berlinite (AlPO4)
functional: PBEsol
remark: doubtful
hole effective mass (harmonic mean over directions): 3.782 m_e

Ga5CuSe8 (No. 111), -3.6% uniaxial deformation along [110]
functional: mBJ
calculated minimum direct band gap: 1.043 eV